DFT results

Task: estimate the GGA-PBEsol result for Al2CrN3 in Pmmn, orthorhombic (on the lattice of TiAl2N3) (remark: doubtful).
Answer: density of states within about 0.4 eV of the Fermi level 0.293 states/eV per atom and spin polarisation near the Fermi level 50.86 %

Task: estimate the GGA-PBE result for V2Ti3Si3 in P63/mcm, hexagonal (+3% biaxial strain in the (10-10) plane, other dimensions held).
Answer: density of states within about 0.4 eV of the Fermi level 0.747 states/eV per atom, energy relative to the unstrained cell 27.17 meV/atom and mean in-plane stress, positive in tension 9.635 GPa

Q: What does GGA-PBE give for PtFe2Os in P4/mmm, tetragonal?
A: The density of states within about 0.4 eV of the Fermi level is 0.987 states/eV per atom and the largest spin moment on one atom is 2.411 μB.

Q: What does WC give for Sn4GePb7 in Cm?
A: The density of states within about 0.4 eV of the Fermi level is 0.253 states/eV per atom.

Q: What does DFT-LDA give for CoVSi in Pnma, orthorhombic (+1.12% shear strain between [001] and [010])?
A: The density of states within about 0.4 eV of the Fermi level is 0.759 states/eV per atom.

Task: estimate the GGA-PBEsol result for Ti8Li3O16 in P-4m2, tetragonal (+3% uniaxial strain along [001], other dimensions held).
Answer: density of states within about 0.4 eV of the Fermi level 0.293 states/eV per atom, energy relative to the unstrained cell 5.388 meV/atom and uniaxial stress, positive in tension 5.665 GPa

Task: estimate the DFT-LDA result for NbSSe in P-3m1 (P-3m1 order with 15% unlike pairs) (remark: doubtful).
Answer: density of states within about 0.4 eV of the Fermi level 0.708 states/eV per atom

Q: What does SCAN give for ZrNbSi2O8 in I-4m2, tetragonal (+3.6% uniaxial strain along [001])?
A: The density of states within about 0.4 eV of the Fermi level is 0.235 states/eV per atom.

Task: estimate the r²SCAN result for ScGdCuO4 in Cmcm.
Answer: density of states within about 0.4 eV of the Fermi level 0.103 states/eV per atom, spin polarisation near the Fermi level 0.94 % and largest spin moment on one atom 6.850 μB

Q: What does DFT-LDA give for MoW2NbS8 in Pmm2, orthorhombic (-1% biaxial strain in the (010) plane)?
A: The density of states within about 0.4 eV of the Fermi level is 0.234 states/eV per atom.

Q: What does GGA-PBE give for TiCrCN in Cm, monoclinic (+3.6% uniaxial strain along [010], other dimensions held)?
A: The density of states within about 0.4 eV of the Fermi level is 0.292 states/eV per atom, the largest spin moment on one atom is 2.007 μB, the energy relative to the unstrained cell is 18.28 meV/atom and the uniaxial stress, positive in tension is 17.11 GPa.

Q: What does GGA-PBE give for TaNbW2 in C2/m (C2/m order with 67% unlike pairs)?
A: The density of states within about 0.4 eV of the Fermi level is 0.700 states/eV per atom and the energy relative to the P2/m order is -5.249 meV/atom.

Task: estimate the PBEsol+U result for rutile MoO2 in P42/mnm.
Answer: density of states within about 0.4 eV of the Fermi level 0.338 states/eV per atom

Task: estimate the r2SCAN+rVV10 result for CuAsTe in Pnma, orthorhombic.
Answer: density of states within about 0.4 eV of the Fermi level 0.197 states/eV per atom

Q: What does GGA-PBE give for MgCa in Imma, orthorhombic?
A: The density of states within about 0.4 eV of the Fermi level is 0.900 states/eV per atom and the energy relative to the R-3m order is -39.95 meV/atom.

Q: What does LDA (VWN) give for Co9PtFeMn in P3m1, trigonal (+2% biaxial strain in the (0001) plane)?
A: The density of states within about 0.4 eV of the Fermi level is 1.419 states/eV per atom, the spin polarisation near the Fermi level is -40.77 % and the largest spin moment on one atom is 2.817 μB.

Task: estimate the GGA-PBEsol result for Ni4LiNaO6 in P-3m1, trigonal.
Answer: density of states within about 0.4 eV of the Fermi level 0.460 states/eV per atom, spin polarisation near the Fermi level 53.00 % and largest spin moment on one atom 1.158 μB

Q: What does GGA-PBEsol give for W2TaN3 in P-62c, hexagonal (+1.2% biaxial strain in the (0001) plane)?
A: The density of states within about 0.4 eV of the Fermi level is 0.450 states/eV per atom, the energy relative to the unstrained cell is 6.693 meV/atom and the mean in-plane stress, positive in tension is 8.699 GPa.

Task: estimate the GGA-PBEsol result for Ta10Ge3Si3 in Fmm2, orthorhombic (+2.4% uniaxial strain along [100], other dimensions held).
Answer: density of states within about 0.4 eV of the Fermi level 0.389 states/eV per atom

Task: estimate the GGA-PBEsol result for Al2PtCo in Imm2, orthorhombic (remark: doubtful: the average over energy may be far from the value at the Fermi level itself, and can even change the other way).
Answer: density of states within about 0.4 eV of the Fermi level 0.436 states/eV per atom

Q: What does GGA-PBEsol give for V7Ta3Ge6 in P-62m, hexagonal (+4.5% biaxial strain in the (10-10) plane, other dimensions held)?
A: The density of states within about 0.4 eV of the Fermi level is 0.790 states/eV per atom, the energy relative to the unstrained cell is 72.48 meV/atom and the mean in-plane stress, positive in tension is 16.29 GPa.

Q: What does GGA-PBE give for CrCoO4 in Cmcm, orthorhombic (+2.4% biaxial strain in the (010) plane) (remark: doubtful)?
A: The density of states within about 0.4 eV of the Fermi level is 0.591 states/eV per atom, the energy relative to the unstrained cell is 43.87 meV/atom and the mean in-plane stress, positive in tension is 9.184 GPa.

Task: estimate the GGA-PBEsol result for Pt5Pd3Si8 in Pm (-1% uniaxial strain along [001]).
Answer: density of states within about 0.4 eV of the Fermi level 0.249 states/eV per atom, energy relative to the unstrained cell 0.760 meV/atom and uniaxial stress, positive in tension -1.801 GPa

Task: estimate the GGA-PBEsol result for Ta6ZrC7 in R-3m, rhombohedral (-0.75% biaxial strain in the (0001) plane).
Answer: density of states within about 0.4 eV of the Fermi level 0.293 states/eV per atom, energy relative to the unstrained cell 2.538 meV/atom and mean in-plane stress, positive in tension -4.878 GPa

Task: estimate the GGA-PBEsol result for CsCl-type ScMg (started as CsCl type).
Answer: density of states within about 0.4 eV of the Fermi level 1.107 states/eV per atom and energy relative to the CuPt type structure -56.77 meV/atom

Q: What does rev-vdW-DF2 give for Pd2TeSe3 in Pc, monoclinic (-1.5% biaxial strain in the (001) plane)?
A: The density of states within about 0.4 eV of the Fermi level is 0.566 states/eV per atom and the energy relative to the unstrained cell is 1.888 meV/atom.

Q: What does DFT-LDA give for Hf2WNbO8 in Cm, monoclinic (on the lattice of NbWTi2O8)?
A: The density of states within about 0.4 eV of the Fermi level is 0.180 states/eV per atom.

Q: What does PW91 give for 312 MAX phase Ti3C2Ge (+1.6% biaxial strain in the (0001) plane) (remark: doubtful: the average over energy may be far from the value at the Fermi level itself, and can even change the other way)?
A: The density of states within about 0.4 eV of the Fermi level is 0.314 states/eV per atom.

Task: estimate the GGA-PBE result for PtMnTe2 in P-3m1, trigonal (-0.75% uniaxial strain along [11-20]).
Answer: density of states within about 0.4 eV of the Fermi level 0.649 states/eV per atom, largest spin moment on one atom 3.598 μB, energy relative to the unstrained cell -0.115 meV/atom and uniaxial stress, positive in tension -0.021 GPa

Task: estimate the r²SCAN result for Ni3Fe3Se8 in C2/m, monoclinic.
Answer: density of states within about 0.4 eV of the Fermi level 0.586 states/eV per atom, spin polarisation near the Fermi level -26.23 % and largest spin moment on one atom 2.205 μB

Q: What does GFN1-xTB (tight binding) give for Mo2WNbS8 in Pmm2, orthorhombic?
A: The density of states within about 0.4 eV of the Fermi level is 0.368 states/eV per atom, the shear modulus (Hill average) is 24.68 GPa, the Young's modulus (Hill average) is 64.36 GPa and the Poisson's ratio (Hill average) is 0.304.

Q: What does GGA-PBEsol give for NiMn in P4/mmm (remark: doubtful)?
A: The density of states within about 0.4 eV of the Fermi level is 0.964 states/eV per atom.